Calculated properties

monoclinic Pt$_2$TaSe$_2$S$_3$Te (Cm) | DFT-LDA (remark: doubtful: it includes the strain energy of another functional's geometry) | mixing enthalpy with respect to Cm TaPt$_2$Se$_5$Te and Cm TaPt$_2$S$_5$Te -27.60 meV atom⁻¹